InGa2BP4 in R3m; PET-OMat-S (machine-learned potential); ΔH<sub>f</sub> -0.12 eV/atom